Computed values

Calculations on the etch step (*O)3SiF + CF4(g) → (*O)2SiF2 + *OCF3 (CF4 breaking the Si-O back bond) on SiO2 (amorphous, OH surface density 4.1/nm²) (fourfold-coordinated Si, initially 1.56 Å from F and 1.61/1.62/1.63 Å from its O neighbors, 1.63 Å bond dissociates, 1.45 nm² simulation cell) with RPBE//r²SCAN+rVV10 (remark: not checked against measurements; one patch of a glass that a learned potential made; one site of one small amorphous model; the surface is metastable, as it has a lower form) yield an E_ads = E(surface + reactant) − E(surface) − E(reactant) of 0.05 eV and a ΔE_rxn from isolated reactants to product of -1.09 eV. With rev-vdW-DF2//r²SCAN+rVV10, we obtain for the etch step (*Si)3Si• + BCl3(g) → (*Si)3SiCl + BCl2(g) (the dangling bond taking Cl from BCl3) on Si(111), with one F on each top Si atom (1.15 nm² cell) (remark: not checked against measurements) an E_ads of the reactant prior to reaction (more negative = stronger binding) of -0.28 eV, an E_rxn, isolated reactants to isolated products of 0.92 eV, a reaction energy before product desorption, relative to the separated reactants of 0.72 eV and a desorption energy of the gaseous reaction product of 0.20 eV.